Computed values

crystal & space group & system & theory & remark & result & measured \\
\hline
AlIr$_{2}$O$_{6}$ & Pnnm, orthorhombic & - & DFT-r2SCAN & - & mass density 9.26 g/cm³; ΔE vs. competing phases 35 meV/atom; cohesive energy E$_{c}$ 5.42 eV per atom; Fermi-level density of states 0.32 per eV per atom & - \\
Zn$_2$CuLuTe$_4$ & R3m & - & r2SCAN+rVV10 & - & E$_{f}$ -0.74 eV per atom & - \\
ReRu2Al3Ge2 & P4/mmm & - & r2SCAN, with independent particles & - & k$_{film}$(193 nm) 2.81; Re(ñ) of the film at 193 nm 2.58; thickness needed to block 193 nm light to OD 3 36 nm & - \\
Fe$_{2}$Co$_{7}$Al$_{2}$B$_{8}$ & I-4m2, tetragonal & - & r2SCAN, harmonic & - & highest frequency in the r²SCAN phonon dispersion 849 cm^-1; r2SCAN frequency of the softest cell-doubling mode (imaginary shown as negative) 38 cm^-1; r2SCAN ratio of the top to the bottom of the first phonon gap (1 if gapless) 1.03; volumetric lattice heat capacity C$_{V}$/V at 298 K from r2SCAN harmonic phonons 3.59 MJ/(m³·K) & - \\
LuZnF$_{5}$ & C2/c, monoclinic & - & DFT-r2SCAN & - & E$_{f}$ -3.56 eV per atom & - \\
Li$_{3}$Ti$_{4}$NiPt$_{3}$In$_{3}$Sn & Cm, monoclinic & - & r2SCAN+rVV10 & - & volume 16.0 Å^3/atom & - \\
(H3O)2TeCl6 & R-3 & - & DFT-HSE06 & - & N$_{v}$*K* for holes (HSE06) 1.3; HSE06 hole effective mass along the lightest direction 1.77 m_0; largest principal hole effective mass (HSE06) 7.48 m_0; smallest HSE06-calculated vertical energy distance from the hole band to the next band near the VB edge 1.33 eV; assured N$_{v}$*K* for holes (HSE06) 1.3; assured hole density-of-states effective mass (HSE06) 3.57 m_0 & - \\
TaMn & Pm-3m, cubic & spin-orbit: if heavy & the Boltzmann equation for a metal (r2SCAN, scaled by Ziman's formula, with PBEsol's spin-orbit correction) & - & phonon contribution to the resistivity at 77 K from Ziman's formula with the r2SCAN functional and any spin-orbit coupling (SOC) correction 0.54 μΩ·cm & - \\
Ra$_{2}$ErPaO$_{6}$ & C2/m, monoclinic & - & r2SCAN+rVV10 & - & mass density 9.27 g/cm³; ΔE vs. competing phases -107 meV/atom & - \\
Tl$_{2}$PdSe$_{2}$ & Pbam, orthorhombic & temperature: 300 & DFT-r2SCAN & without scattering by electrons & phonon thermal conductivity κ$_{ph}$ in the direction where it is highest, from the Boltzmann equation with r2SCAN at 300 K 1.00 W/(m K); isotopically pure average lattice thermal conductivity at 300 K (r2SCAN, BTE) 0.56 W/(m K); κ$_{ph}$,a (300 K, r2SCAN BTE) 0.33 W/(m K); lattice thermal conductivity along the b axis at 300 K (BTE, r2SCAN) 0.31 W/(m K); lattice thermal conductivity along the c axis at 300 K (BTE, r2SCAN) 1.00 W/(m K) & - \\
ZnAs2 & P41212 & temperature: 600, bands: hse06, carriers: electrons, doping: 19 & strained cells' levels (r2SCAN, without spin-orbit coupling) & - & deformation potential constant E$_{1}$ for electrons 1.9 eV & - \\
Be$_{2}$AlF$_{7}$ & P312, trigonal & - & DFT-r2SCAN & - & electronic contribution to the dielectric constant from r2SCAN 1.78 & - \\
ZnBeSi$_{2}$N$_{4}$ & P2$_{1}$, monoclinic & - & DFT-HSE06 & - & calculated E$_{gap}$ 5.89 eV & - \\
BiCd$_{2}$BF$_{4}$ & I-4, tetragonal & - & evGW0 from r2SCAN & - & evGW0 direct band gap 2.28 eV & - \\
Cu$_{3}$Ge$_{2}$Si$_{3}$P$_{6}$ (1 1 0) surface & I-43m, cubic & - & DFT-r2SCAN & - & E$_{vac}$ − E$_{F}$ 4.89 eV & - \\
Li$_{3}$PO$_{4}$ (trilithium phosphate) & Cmcm, orthorhombic & NSP calculation & r2SCAN+rVV10 & - & E$_{f}$ -2.61 eV per atom & Li3PO4 (phase not stated): formation enthalpy = -2095.8 kJ/mol (298.15 K) \\